First-principles data

Crystal; Symmetry; Theory; Remark; Result
SnPb₅S₃Te₃; No. 8; MGGAC; -; median of the optical transition energies 3.094 eV
MgHfTiO₅; No. 36; DFT-HSE06; -; median of the optical transition energies 9.599 eV
MgO; Fm-3m; DFT-PBEsol; -; median of the optical transition energies 11.08 eV
Ba₃PdO₄; No. 139; TASK; -; median of the optical transition energies 7.981 eV
SnSi₃; No. 1; r2SCAN+rVV10; -; median of the optical transition energies 2.810 eV
Ta₄SeS₁₁; No. 6; r2SCAN+D3(BJ); -; median of the optical transition energies 3.286 eV
RbAlS₂; No. 15; TPSS; -; median of the optical transition energies 7.410 eV
AgZnInS₃; No. 1; DFT-r2SCAN; -; median of the optical transition energies 5.955 eV
Cd8SeTe7; Pmm2; M08-SO; -; median of the optical transition energies 6.297 eV
ZnSe; C222; DFT-r2SCAN; -; median of the optical transition energies 5.034 eV
CuBC₄N₄; No. 215; DFT-HSE06; -; median of the optical transition energies 9.537 eV
PtSiS₃; No. 12; DFT-HSE06; -; median of the optical transition energies 7.000 eV
Mg₂GeO₄; No. 141; DFT-r2SCAN; -; median of the optical transition energies 11.87 eV
Sr2Ga2TaNbO10; P-1; DFT-HSE06; -; "median of the optical transition energies 10.48 eV; mixing energy relative to SrGaTaO₅ and SrGaNbO₅ in the C2/c structure 0.104 meV atom⁻¹"
Sn4Hg2S3Te3; Pm; DFT-r2SCAN; -; median of the optical transition energies 2.373 eV
MgTeMoO₆; No. 18; r2SCAN+rVV10; -; median of the optical transition energies 7.292 eV
In₂Ga₂Te₃S₃; No. 8; BEEF-vdW; -; "median of the optical transition energies 3.760 eV; mixing energy relative to InGaS₃ and InGaTe₃ in the Cmc21 structure 60.31 meV atom⁻¹"
YCuW₂O₈; No. 2; GW (G₀W₀@r2SCAN); -; median of the optical transition energies 7.636 eV
CdSe; No. 136; DFT-PBEsol; -; median of the optical transition energies 4.301 eV
ZnY2GeN4; Fmm2; DFT-PBEsol; -; median of the optical transition energies 5.314 eV
Yb₂O₂S; No. 164; DFT-HSE06; -; median of the optical transition energies 9.187 eV
TaVO₅; No. 85; RS-DDH; -; median of the optical transition energies 7.409 eV
PbCdSnSe₃; No. 5; LAK; -; median of the optical transition energies 3.107 eV
BaTiAs2O8; P-3; DFT-HSE06; -; median of the optical transition energies 10.26 eV
Cu₂ZnSiS₂Te₂; No. 42; DFT-PBEsol; -; median of the optical transition energies 3.823 eV
Lu₄Te₃O₄; No. 12; DFT-r2SCAN; doubtful: the k-mesh, or the interpolation on it, may be too coarse; median of the optical transition energies 1.371 eV
InGaS₃; No. 36; HSEsol; -; median of the optical transition energies 6.673 eV
Ge₄SeTe₃; No. 6; DFT-r2SCAN; -; median of the optical transition energies 1.388 eV
CsKRb₂Ca₄As₄; No. 107; DD-RSH-CAM; -; median of the optical transition energies 4.724 eV
ZnV₂O₆; No. 5; DFT-HSE06; -; median of the optical transition energies 7.218 eV
PdPtSi₂S₆; No. 8; rev-vdW-DF2; -; median of the optical transition energies 4.742 eV
B₂CS; No. 122; DD-r2SCANH; -; median of the optical transition energies 8.500 eV